Computed values

AuInAsCl(100) surface (space group No. 31), thickness t = 6.1 Å; DFT-PBE; ionization energy: 6.41 eV
Ga₄TeSeS₂, freestanding sheet; DFT-r2SCAN; ionization energy: 5.92 eV
cubic GeTe(100) surface, thickness t = 12.0 Å; DFT (LDA) (remark: doubtful: the cell's symmetry or starting geometry may have kept it from a lower structure); ionization energy: 4.46 eV
magnesium cadmium mercury telluride (MgCd₃HgTe₅) (space group No. 44), (100) face, thickness t = 9.4 Å; DFT-PBE; ionization energy: 5.28 eV
Al2GaNP2 (space group P3m1), (11-20) surface, 5.5 Å film; MS2; ionization energy: 5.51 eV
ordered Zr₀.₅Ti₀.₅O₂(001) surface (space group No. 88), thickness t = 5.2 Å; DFT-PBEsol; ionization energy: 7.42 eV
HfSiC₂(11-20) surface (space group No. 160), thickness t = 6.6 Å; DFT-PBE; ionization energy: 3.78 eV
InAl2As3 (space group I-4m2), (100) surface, 4.1 Å film; PBE0@PBE; ionization energy: 6.09 eV
Na₂SO₄-V(010) surface, thickness t = 12.2 Å; HSE03; ionization energy: 7.55 eV
magnesium beryllium oxide (MgBeO₂) (space group No. 156), (11-20) face, thickness t = 4.5 Å; DFT-PBEsol; ionization energy: 5.48 eV
Ga₆Te₃Se₂S, freestanding sheet; DFT-PBE (remark: doubtful); ionization energy: 5.54 eV
B₂AsSb(11-20) surface (space group No. 160), thickness t = 8.9 Å; DFT-r2SCAN; ionization energy: 5.03 eV
In2AlAs3 (space group I-4m2), (100) surface, 8.4 Å film; DFT-PBE; ionization energy: 4.99 eV
Al₂CO(11-20) surface (space group No. 187), thickness t = 8.6 Å; r²SCAN+rVV10; ionization energy: 5.33 eV
Tl2O (space group R-3m), sheet, 1 layer; rev-vdW-DF2; ionization energy: 4.99 eV
TiSiC₂(11-20) surface (space group No. 160), thickness t = 6.3 Å; DFT-HSE06; ionization energy: 4.66 eV
orthorhombic Cd₂SnO₄(010) surface, thickness t = 5.0 Å; PBE+D3; ionization energy: 5.67 eV
ordered InSe₀.₅S₀.₅(100) surface (space group No. 31), thickness t = 4.0 Å; DFT-PBEsol; ionization energy: 5.47 eV
indium gallium sulfide (InGa₅S₆), freestanding sheet; HSE06@PBE (remark: doubtful); ionization energy: 6.81 eV
strontium chromium nitride (Sr₃CrN₃) (space group No. 176), (0001) face, thickness t = 10.5 Å; DFT-PBE (remark: doubtful); ionization energy: 2.52 eV
indium aluminum oxide (InAlO₃) (space group No. 161), (11-20) face, thickness t = 10.4 Å; RPBE; ionization energy: 6.45 eV
vacancy-ordered double perovskite Cs2PtBr6 (space group Fm-3m), (110) surface, 11.7 Å film; DFT-PBE; ionization energy: 6.31 eV
BN (space group No. 187), freestanding sheet, thickness of 3 layers; r²SCAN+rVV10; ionization energy: 6.02 eV
cubic diamond (C), (111) face, 18.6 Å layer with hydrogen surface passivation; HSE06@PBE; ionization energy: 3.97 eV
GaAl₄P₃As₂(100) surface (space group No. 44), thickness t = 5.9 Å; revPBE; ionization energy: 5.39 eV
wurtzite Si₀.₅Ge₀.₅(11-20) surface, 5.8 Å layer with hydrogen surface passivation; DFT (LDA); ionization energy: 4.92 eV
NaBiSSe(100) surface (space group No. 31), thickness t = 4.2 Å; DFT-PBE; ionization energy: 4.40 eV
ScCuS2 (space group P3m1), (11-20) surface, 5.6 Å film; DFT-HSE06; ionization energy: 5.64 eV
rock-salt BaSe(110) surface (space group No. 225), thickness t = 13.9 Å; PBEsol+D3; ionization energy: 3.90 eV; vs expt.: BaSe (cubic, Fm-3m): ionisation energy 4.7 eV (298 K, photoelectric threshold)
GeSe, freestanding sheet; DFT-r2SCAN; ionization energy: 4.64 eV
InGaAsSb (space group R3m), (11-20) surface, 8.8 Å film; DFT (LDA); ionization energy: 4.85 eV
lanthanum yttrium lutetium oxide (LaY₂LuO₆) (space group No. 156), (11-20) face, thickness t = 7.4 Å; HSE06@PBE; ionization energy: 5.52 eV